DFT results

solid Bi(Me)3, molecular solid, P-1, 2 f.u. per primitive cell by rev-vdW-DF2 -> average bismuth–carbon bond length 2.290 Å, min. intermol. H-H dist. 2.36 Å, shortest intermolecular C···H distance 3.11 Å, min. intermol. C-C dist. 3.82 Å, min. intermol. Bi-Bi dist. 3.92 Å